DFT results

Task: estimate the r2SCAN result for Mg substituting for Sc in AlB2-type ScB2 (P6/mmm) (1 in 8).
Answer: energy of substitution 2.31 eV

Task: estimate the HISS result for the (1 1 0) surface of monoclinic Rb₂TeO₂F₄ (#12) (20.7 Å film) (remark: doubtful: it includes the strain energy of another functional's geometry).
Answer: surface formation energy 0.16 J m⁻²

Q: What does PET-OMat-S (machine-learned potential) give for tetragonal strontium rhodium gold carbide Sr₂RhAuC (#123)?
A: The bulk modulus B_0 is 61 GPa.

Task: estimate the r2SCAN result for Ba_Sr in rhombohedral intermetallic SrPdZnGa (#160) (1 in 8).
Answer: density of states within about 0.4 eV of the Fermi energy 0.429 states/eV per atom